{"formula": "amorphous form of InGaZnO₄", "case": "O atom (bonded to 1 Ga and 2 Zn; to 1 In, 1 Ga and 2 Zn without the defect; 3.49 Å from the defect) at interstitial H (charge -1; as H on metal; nearest metals Zn at 1.7 Å, Ga at 1.7 Å, Ga at 3.1 Å, In at 3.4 Å and In at 3.4 Å)", "xc": "DFT-r2SCAN", "remark": "such values missed their lab check; a learned potential made the glass; usually not the lowest form at this charge; includes a lasting rearrangement of the glass; the sign means little, as η is near 1", "NQCC C_Q for ¹⁷O [MHz]": -2.74, "η_Q": 0.98}